crystal	theory	remark	result
RuH* dissociation to Ru* and H* on the Al-terminated RuAl(100) surface	r2SCAN+rVV10//rev-vdW-DF2	this method puts whole depositions too far uphill	reaction energy at infinite separation of the adsorbed species 0.49 eV
the gas-phase reaction Rh(CO)3(NO) → Rh(CO)3 + NO	CCSD(T)//PBE0-D3(BJ)	not checked against measurements	BDE at 298 K 164.1 kJ/mol